Calculated properties

- (012)-oriented Ga3Ti4Zn surface [Fmmm, #69]: r2SCAN meta-GGA electron work function 4.40 eV
- Ba3P4 [Fdd2], (101) surface: r2SCAN+rVV10 γ_surf 0.63 J/m^2
- Cu2Se3SiTeZn [Cm, #8]: r2SCAN meta-GGA atomic volume 22.4 Å^3/atom
- Li [Fm-3m], (110) surface: r2SCAN meta-GGA electron work function 3.02 eV [expt.: Li (Im-3m): work function = 2.93 eV (polycrystal, field emission)]